{"formula": "reaction AlH3(N(CH3)3)(g) + MoO2Br2(g) → Mo(s) + 1/2 AlBr3(g) + 1/2 AlBr(g) + HCN(g) + 2 CO(g) + 11/2 H2(g)", "xc": "CCSD(T) with measured sublimation enthalpies", "ΔH_rxn(298 K) [eV]": 2.61}
{"formula": "deposition reaction TaF5 + 5 AlI3 → Ta + 5 AlFI2 + 5/2 I2 (solid Ta, all other species gaseous)", "xc": "CCSD(T) with measured sublimation enthalpies", "ΔH_rxn(298 K) [eV]": 3.95}
{"formula": "the reaction 13 AlH(CH3)2(g) + TiF4(g) → Al3Ti(s) + 6 Al(CH3)3(g) + 4 Al(CH3)2F(g) + 13/2 H2(g)", "xc": "CCSD(T) with measured sublimation enthalpies and rev-vdW-DF2's formation energy of the solid", "ΔH_rxn(298 K) [eV]": -8.10}
{"formula": "the reaction Ru(cymene)(tmm)(g) + 4 H2(g) → Ru(s) + 7 C2H4(g)", "case": "cymene: p-cymene, tmm: trimethylenemethane", "xc": "ωB97M-V with measured sublimation enthalpies", "remark": "this method missed its lab check", "ΔH_rxn(298 K) [eV]": 1.55}
{"formula": "reaction Rh(acac)(CO)2(g) + 3/2 CH3OH(g) → Rh(s) + 3/2 HCHO(g) + 3/2 C2H2(g) + 4 CO(g) + 7/2 H2(g)", "case": "acac: acetylacetonate", "xc": "CCSD(T) with measured sublimation enthalpies", "ΔH_rxn(298 K) [eV]": 7.03}
{"formula": "reaction Ni(tmeda)Cl2(g) + 5/4 Si2H6(g) → NiSi2(s) + tmeda(g) + 1/2 SiCl4(g) + 15/4 H2(g)", "case": "tmeda: tetramethylethylenediamine", "xc": "ωB97M(2) with measured sublimation enthalpies and rev-vdW-DF2's formation energy of the solid", "remark": "the same calculation in ωB97M-V missed its lab check", "ΔH_rxn(298 K) [eV]": -1.79}
{"formula": "the reaction Ru(CO)5(g) + 2 [Al(CH3)2Cl]2(g) → RuAl2(s) + 2 Al(CH3)Cl2(g) + 5 CO(g) + 6 CH3(g)", "xc": "ωB97M-V with measured sublimation enthalpies and rev-vdW-DF2's formation energy of the solid", "remark": "this method missed its lab check", "ΔH_rxn(298 K) [eV]": 13.04}
{"formula": "reaction [RuCl2(CO)3]2(g) + 13 SiH2Cl2(g) → Ru2Si3(s) + 10 SiHCl3(g) + 6 CO(g) + 8 H2(g)", "xc": "CCSD(T) with measured sublimation enthalpies and rev-vdW-DF2's formation energy of the solid", "ΔH_rxn(298 K) [eV]": -3.20}